Relaxed structures from a DFT study of N2O adsorbed on Mo(110) precovered with 2.9 (CH3)3CN per nm²

They can include metastable forms and reference structures, such as a clean host or a free molecule. Learned potentials proposed many of the starting structures, and made any amorphous part.

A slab (C20H45Mo100N7O), relaxed in rev-vdW-DF2 with the first 50 atoms held:
173
Lattice="13.6343 0 0 -4.5448 12.8545 0 0 0 27.5" pbc="T T F"
Mo 0 0 6
Mo 2.727 0 6
Mo 5.454 0 6
Mo 8.181 0 6
Mo 10.907 0 6
Mo -0.909 2.571 6
Mo 1.818 2.571 6
Mo 4.545 2.571 6
Mo 7.272 2.571 6
Mo 9.998 2.571 6
Mo -1.818 5.142 6
Mo 0.909 5.142 6
Mo 3.636 5.142 6
Mo 6.363 5.142 6
Mo 9.089 5.142 6
Mo -2.727 7.713 6
Mo 0 7.713 6
Mo 2.727 7.713 6
Mo 5.454 7.713 6
Mo 8.181 7.713 6
Mo -3.636 10.284 6
Mo -0.909 10.284 6
Mo 1.818 10.284 6
Mo 4.545 10.284 6
Mo 7.272 10.284 6
Mo 0.909 1.286 8.226
Mo 3.636 1.286 8.226
Mo 6.363 1.286 8.226
Mo 9.089 1.286 8.226
Mo 11.816 1.286 8.226
Mo 0 3.856 8.226
Mo 2.727 3.856 8.226
Mo 5.454 3.856 8.226
Mo 8.181 3.856 8.226
Mo 10.907 3.856 8.226
Mo -0.909 6.427 8.226
Mo 1.818 6.427 8.226
Mo 4.545 6.427 8.226
Mo 7.272 6.427 8.226
Mo 9.999 6.427 8.226
Mo -1.818 8.998 8.226
Mo 0.909 8.998 8.226
Mo 3.636 8.998 8.226
Mo 6.363 8.998 8.226
Mo 9.089 8.998 8.226
Mo -2.727 11.569 8.226
Mo 0 11.569 8.226
Mo 2.727 11.569 8.226
Mo 5.454 11.569 8.226
Mo 8.181 11.569 8.226
Mo 1.819 2.583 10.399
Mo 10.016 2.576 10.431
Mo 6.332 5.13 10.445
Mo 11.793 5.133 10.425
Mo 5.456 7.712 10.447
Mo -3.639 10.307 10.439
Mo 1.826 10.286 10.381
Mo 7.278 10.262 10.444
Mo 2.724 0.02 10.46
Mo 8.19 0.011 10.466
Mo 10.912 -0.001 10.491
Mo 13.625 0 10.471
Mo -0.9 2.565 10.466
Mo 4.535 2.571 10.466
Mo 7.281 2.563 10.462
Mo 0.903 5.141 10.482
Mo 9.076 5.145 10.465
Mo 3.634 5.15 10.488
Mo -0.002 7.698 10.466
Mo 2.73 7.713 10.485
Mo 8.18 7.707 10.468
Mo 10.904 7.715 10.488
Mo -0.904 10.287 10.462
Mo 4.545 10.279 10.465
Mo 0.921 12.851 10.464
Mo 0.922 1.314 12.631
Mo 3.618 1.274 12.569
Mo 2.711 3.843 12.649
Mo 5.508 3.835 12.634
Mo 0.001 3.864 12.564
Mo 8.192 3.858 12.565
Mo 10.901 3.855 12.565
Mo 7.266 6.431 12.626
Mo -1.854 9.041 12.606
Mo 3.632 8.982 12.583
Mo 6.305 9.022 12.601
Mo 0.95 9.057 12.617
Mo -2.691 11.521 12.586
Mo 2.695 11.549 12.623
Mo 5.514 11.521 12.594
Mo 0.009 11.567 12.574
Mo 6.346 1.298 12.657
Mo 9.102 1.264 12.67
Mo 11.776 1.304 12.666
Mo -0.956 6.435 12.663
Mo 4.521 6.397 12.692
Mo 10.03 6.408 12.672
Mo 1.746 6.475 12.688
Mo 9.085 9.012 12.66
Mo 8.195 11.571 12.687
N 7.72 0.258 13.931
N 13.232 0.354 13.948
N 8.608 7.415 13.938
N 0.31 7.559 13.933
N 4.128 4.714 13.953
H -1.653 8.986 15.068
H 6.245 7.789 15.178
H 5.059 11.734 15.246
H 7.192 9.291 15.34
C 7.812 0.119 15.417
C 13.388 0.359 15.437
H 1.92 0.694 15.423
H 2.263 3.346 15.448
C 4.049 4.587 15.443
C 8.401 7.49 15.418
C 0.124 7.747 15.409
H -0.155 9.912 15.369
H 3.552 10.807 15.449
H -3.103 11.829 15.389
H 0.118 2.511 15.534
H 4.51 2.466 15.494
H 1.927 5.089 15.477
H 7.595 5.456 15.482
H -1.567 6.369 15.502
H 9.517 1.471 15.599
H 5.95 3.516 15.555
H 9.662 9.255 15.634
H 1.373 11.917 15.6
H 5.775 0.828 15.746
H 12.044 2.056 15.72
H 7.935 2.273 15.743
H 4.11 6.762 15.662
C 7.098 8.251 15.7
H 2.002 8.817 15.662
C -0.712 9.007 15.657
H 8.056 11.199 15.657
H -0.004 5.605 15.839
H 9.33 5.564 15.821
C 4.082 11.721 15.764
H 6.836 12.489 15.833
C -3.356 12.821 15.813
C 4.909 3.406 15.904
C 2.602 4.312 15.862
H 2.124 7.068 15.949
H 10.495 7.707 15.94
C 8.496 1.363 16.004
C -0.559 1.762 15.976
H 5.655 5.938 15.96
C 8.362 6.064 15.988
C -0.591 6.52 15.995
C 1.858 12.82 16.005
C 4.572 5.865 16.102
C 1.483 7.944 16.089
C 9.554 8.251 16.077
C 7.873 12.208 16.061
H -1.002 9.091 16.718
H 6.871 8.282 16.778
H 4.274 11.661 16.849
H -3.245 12.761 16.909
H 4.914 3.34 17.005
H 2.511 4.272 16.96
H 8.561 1.292 17.102
H -0.443 1.786 17.072
H 8.152 6.079 17.069
H -0.761 6.649 17.076
H 1.906 12.734 17.102
H 4.368 5.858 17.186
H 1.348 8.104 17.171
H 9.369 8.363 17.158
H 7.999 12.172 17.155
O 10.4 2.13 19.532
N 11.265 1.326 19.666
N 12.089 0.556 19.795
